When the (001) surface of CsBa2Bi2O7 [I4mm] is calculated with r2SCAN meta-GGA, the specific surface energy is 0.3 J m⁻². When the (110) surface of BiNiTe [Pmn21] (no spin) is calculated with r2SCAN+rVV10, the specific surface energy is 0.6 J m⁻². We ran r2SCAN meta-GGA on the (010) facet of GaAl2N3 [Cm, #8] and found that its specific surface energy is 2.3 J m⁻². We ran r2SCAN meta-GGA on the (01-15) facet of Mg2IrCu3 [R-3m, #166] and found that its specific surface energy is 1.6 J m⁻². When the (321) facet of Sc4ZnAl3 [Im-3m, #229] is calculated with r2SCAN meta-GGA, the specific surface energy is 1.6 J m⁻². We ran r2SCAN+rVV10 on the (110) facet of Ba2MgSi2O7 [C2/c, #15] and found that its specific surface energy is 0.9 J m⁻². When the (111) facet of Ca5Sn3O [I4/mcm, #140] is calculated with r2SCAN meta-GGA, the specific surface energy is 0.7 J m⁻². We ran r2SCAN meta-GGA on the (107) facet of Fe2Ni3 [I4/mmm, #139] and found that its specific surface energy is 2.5 J m⁻². We ran r2SCAN meta-GGA on the (111) facet of Bi2MgMnO6 [P21/c, #14] and found that its specific surface energy is 1.2 J m⁻². We ran r2SCAN meta-GGA on the (1-11) facet of MnFe4Ga [P-1, #2] and found that its specific surface energy is 2.1 J m⁻². When the (10-1) facet of Ge2AsTe4 [C2/m, #12] is calculated with r2SCAN+rVV10, the specific surface energy is 0.3 J m⁻². When the (10-14) facet of ordered YMg0.5Zn1.5 [P-3m1, #164] is calculated with r2SCAN meta-GGA, the specific surface energy is 1.1 J m⁻². When the (110) surface of PuRuB4 [Cmmm] is calculated with r2SCAN meta-GGA, the specific surface energy is 2.8 J m⁻². When the (110) facet of B1 LiCl is calculated with r2SCAN meta-GGA, the specific surface energy is 0.3 J m⁻². When the (103) facet of defect chalcopyrite ZnGa2Se4 is calculated with r2SCAN+rVV10, the specific surface energy is 0.7 J m⁻². We ran r2SCAN meta-GGA on the (10-11) surface of V3GeC2 [P63/mmc] and found that its specific surface energy is 1.8 J m⁻².